At the TASK level, a (110)-oriented Ga2InSb3 surface (space group Cmc21) (8.6 Å thin film) shows a computed electronic band gap of 1.58 eV. According to HSE06 hybrid DFT, a (001)-oriented Ga3Pd2Mg2 surface (space group C2/m) (18.6 Å thin film) has a computed electronic band gap of 0.00 eV. According to WC, Ti2CO (space group P4/mmm) has a computed electronic band gap of 0.00 eV. At the HSEsol level, FeMnS2 (space group P-4m2) shows a computed electronic band gap of 0.00 eV. According to SOGGA, SnZn3Pd4La4 (space group Pm) has a computed electronic band gap of 0.00 eV. According to HSE06+D3, a two-dimensional crystal of SnLa2I2 (space group P-3m1) (2L) has a computed electronic band gap of 0.54 eV. At the HSE06 hybrid DFT level, a (11-20)-oriented MoTi2CrN4 surface (space group P3m1) (4.2 Å thin film) shows a computed electronic band gap of 0.00 eV. According to BLYP, a (110)-oriented CuPdHf surface (space group I4mm) (7.1 Å thin film) has a computed electronic band gap of 0.00 eV. According to HSE06 hybrid DFT, SnCdAg2S3Se (space group Cm) has a computed electronic band gap of 1.22 eV. According to DFT (PBEsol), a (11-20)-oriented TlLuS2 surface (space group R-3m) (5.8 Å thin film) has a computed electronic band gap of 0.93 eV. At the HISS level, a (101)-oriented AlRu2Sc3 surface (space group P4/mmm) (12.3 Å thin film) shows a computed electronic band gap of 0.00 eV. At the HSE12s level, Ca3MgIn (space group Cmcm) shows a computed electronic band gap of 0.00 eV. According to HSE06 hybrid DFT, Ag2Mg5Ca (space group Immm) has a computed electronic band gap of 0.00 eV. At the HSE06 hybrid DFT level, a (10-10)-oriented Sn4CuAuNi2 surface (space group P-3m1) (3.5 Å thin film) shows a computed electronic band gap of 0.00 eV. At the rVV10 level, ThNiAl (space group P-62m) shows a computed electronic band gap of 0.00 eV. According to HSE06 hybrid DFT, PdNi2 (space group P-3m1) has a computed electronic band gap of 0.00 eV. At the r2SCAN meta-GGA level, BiNbZr2 (space group P4/mmm) shows a computed electronic band gap of 0.00 eV. According to HSE06 hybrid DFT, the (11-20) surface of MgHg2ZnTe4 (space group R3m) (9.0 Å film) has a computed electronic band gap of 1.86 eV. According to HSE06 hybrid DFT, Au2Cu8Si (space group C2/m) has a computed electronic band gap of 0.00 eV. At the r2SCAN meta-GGA level, a (110)-oriented AlAu4Y5 surface (space group P4/mmm) (5.0 Å thin film) shows a computed electronic band gap of 0.00 eV. According to HSEsol, V3Se (space group Pm-3n) has a computed electronic band gap of 0.00 eV. At the HSE06 hybrid DFT level, Ti6C5 (space group C2/m) shows a computed electronic band gap of 0.00 eV. According to HSE06 hybrid DFT, the (10-11) surface of CoNi (space group P-3m1) (6.2 Å film) has a computed electronic band gap of 0.00 eV. At the HSE06 hybrid DFT level, a (110)-oriented Ru3Ti5 surface (space group P4/mmm) (10.8 Å thin film) shows a computed electronic band gap of 0.00 eV. At the DFT (PBEsol) level, a (010)-oriented Zn5Ni2La surface (space group Immm) (7.2 Å thin film) shows a computed electronic band gap of 0.00 eV. According to HISS, a (11-20)-oriented In3Ni2 surface (space group P-3m1) (8.7 Å thin film) has a computed electronic band gap of 0.00 eV. In the lab, bulk YB2 (P6/mmm) shows a band gap of 0 eV (metallic, no gap). According to DFT (PBEsol), a (10-11)-oriented AlB2-type YB2 surface (15.9 Å thin film) has a computed electronic band gap of 0.00 eV. According to HSE12, LaB4C4 (space group P-6m2) has a computed electronic band gap of 0.00 eV. At the r2SCAN+SOC level, Ir4CuAl5 (space group P4/mmm) shows a computed electronic band gap of 0.00 eV. According to HSE06 hybrid DFT, PtSeTe (space group C2/m) has a computed electronic band gap of 0.00 eV. According to HSE12, ordered W0.2Mo0.8S0.8Se1.2 (space group Cm) has a computed electronic band gap of 1.62 eV. According to DFT (PBEsol), the (100) surface of LaIrZn (space group Pnma) (10.6 Å film) has a computed electronic band gap of 0.00 eV.